First-principles data

HSE06 on r2SCAN geometries run on amorphous gallium zinc oxide with an atomic Ga:Zn ratio of 1:2, Zn atom (bonded to 4 O; 3.60 Å from the defect) at interstitial H (charge +1; as a hydroxyl; nearest metals Zn at 2.5 Å, Ga at 2.5 Å, Zn at 2.6 Å, Zn at 2.9 Å and Zn at 3.1 Å) (remark: such values missed their lab check; a learned potential made the glass) finished: quadrupole coupling C_Q of ⁶⁷Zn = 18.0 MHz
LAK on r2SCAN geometries run on amorphous In-Zn oxide (In:Zn = 1:5), Zn atom (bonded to 4 O; 2.27 Å from the defect) at interstitial H (charge +1; as a hydroxyl; nearest metals Zn at 2.3 Å, Zn at 2.4 Å, Zn at 2.5 Å, Zn at 2.5 Å and Zn at 2.8 Å) (remark: such values missed their lab check; a learned potential made the glass; the sign means little, as η is near 1) finished: quadrupole coupling C_Q of ⁶⁷Zn = 16.5 MHz
LAK on r2SCAN geometries run on amorphous gallium zinc oxide with an atomic Ga:Zn ratio of 1:1, Zn atom (bonded to 4 O; 2.87 Å from the defect) at an O vacancy holding one H (charge -1; as H on metal; the missing O was bonded to 2 Ga and 1 Zn; nearest metals Ga at 1.9 Å, Zn at 2.1 Å, Ga at 2.6 Å, Zn at 3.0 Å and Zn at 3.1 Å) (remark: such values missed their lab check; a learned potential made the glass; metals trap two of the electrons) finished: quadrupole coupling C_Q of ⁶⁷Zn = -17.9 MHz
HSE06 on r2SCAN geometries run on amorphous In-Ga-Zn oxide (In:Ga:Zn = 2:1:3), Zn atom (bonded to 4 O; 3.56 Å from the defect) at interstitial H (charge -1; as a hydroxyl; nearest metals Zn at 2.5 Å, Zn at 2.6 Å, In at 2.8 Å, Ga at 3.0 Å and In at 3.2 Å) (remark: such values missed their lab check; a learned potential made the glass; it may ionize in a larger cell; metals trap two of the electrons, and in HSE06 such forms are almost never as stable as charge +1; includes a lasting rearrangement of the glass; the sign means little, as η is near 1) finished: quadrupole coupling C_Q of ⁶⁷Zn = -12.2 MHz
r²SCAN run on amorphous In-Ga-Zn oxide (In:Ga:Zn = 1:1:4), Zn atom (bonded to 4 O at 1.93 to 2.05 Å), defect-free, quenched sample 5 (remark: such values missed their lab check; a learned potential made the glass) finished: quadrupole coupling C_Q of ⁶⁷Zn = 25.5 MHz, field-gradient asymmetry η = 0.31
r²SCAN run on amorphous gallium zinc oxide with an atomic Ga:Zn ratio of 1:5, Zn atom (bonded to 4 O; 2.47 Å from the defect) at interstitial H (charge +1; as a hydroxyl; nearest metals Zn at 2.4 Å, Zn at 2.5 Å, Zn at 2.5 Å, Zn at 2.6 Å and Zn at 2.8 Å) (remark: such values missed their lab check; a learned potential made the glass; includes a lasting rearrangement of the glass) finished: quadrupole coupling C_Q of ⁶⁷Zn = 17.8 MHz, field-gradient asymmetry η = 0.80
LAK on r2SCAN geometries run on amorphous indium zinc oxide with an atomic In:Zn ratio of 2:1, Zn atom (bonded to 4 O; 2.83 Å from the defect) at an O vacancy (charge 0; the missing O was bonded to 3 In and 1 Zn; nearest metals In at 2.0 Å, In at 2.1 Å, In at 2.5 Å, Zn at 2.8 Å and In at 3.0 Å) (remark: such values missed their lab check; a learned potential made the glass; it may ionize in a larger cell) finished: quadrupole coupling C_Q of ⁶⁷Zn = 22.5 MHz
LAK on r2SCAN geometries run on amorphous indium zinc oxide with an atomic In:Zn ratio of 1:2, Zn atom (bonded to 4 O; 3.40 Å from the defect) at an O vacancy holding one H (charge -1; as H on metal; the missing O was bonded to 3 Zn; nearest metals Zn at 1.7 Å, Zn at 1.7 Å, Zn at 2.8 Å, Zn at 3.1 Å and In at 3.1 Å) (remark: such values missed their lab check; a learned potential made the glass; it may ionize in a larger cell; metals trap two of the electrons, and in HSE06 such forms are almost never as stable as charge +1; includes a lasting rearrangement of the glass; the sign means little, as η is near 1) finished: quadrupole coupling C_Q of ⁶⁷Zn = -14.2 MHz